Simulation summary

Crystal & Symmetry & Case & Method & Remark & Result \\
\hline
Ti2AlN & P63/mmc & interstitial V & RPBE on r2SCAN geometries & not checked against measurements & solution energy (against bulk V) 3.10 eV \\
bixbyite In2O3 & - & N at the O position, total magnetic moment 1 μB for q = +2 and 0 μB for q = +1 & hybrid DFT (HSE06) & one charge is never the lowest (negative U); such energies were too low in their lab check & vertical photoionization energy (electron release from charge +1) 2.27 eV \\
single Pb adatom on the Ir(100) surface & - & - & DFT (PBEsol) & the same calculation in r2SCAN+rVV10 missed its lab check on metal adatoms & adsorption energy from the free atom (negative if bound) -5.519 eV \\
Zr & P63/mmc & Zn interstitial migration & PBEsol on r2SCAN geometries & not checked against measurements; a lower path may be missing; activation energies built on it missed their lab check & migration barrier (in all three dimensions) 0.21 eV \\